DFT results

Ca₂PdPt₄Ga₃ (P4̄m2, No. 115) was studied in r²SCAN, where its D(EF) equals 0.46 per eV per atom.

Within HSE, NdTb₃S₆ (P2₁/m, No. 11) (remark: 4f levels left out) is found to have a theoretical electronic band gap of 1.81 eV.